{"compound": "LuTaSe4", "space_group": "P2/c", "system": "-3% uniaxial deformation along [010]", "method": "HSE06", "calculated minimum vertical band gap [eV]": 1.282, "E_strained − E_unstrained [meV/atom]": 4.519, "stress along the uniaxial loading direction (positive for tension) [GPa]": -2.004}